Simulation summary

Compound, Case, Method, Remark, "Core-level N 1s binding energy (from the vacuum level of the adsorbate-free surface, calibrated to one measured line) [eV]", Core-level N 1s binding-energy shift (relative to the substrate's own line) [eV]
amorphous Si3N4 with 4.3 NH2 and 4.3 NH per nm², "surface N atom (bonded to 3 H and Si; donating an H bond to N; 0.8 Å below the adsorbate-free surface's top heavy atom) beside intact adsorbed SiCl4, coverage 0.86 per nm²", PBEsol ΔSCF on r²SCAN+rVV10 geometries, "its lab check passed, but had no case like this; one small patch, and a learned potential made the glass; the surface is metastable, as it has a lower form; a bond of the surface opens", 404.17, 3.01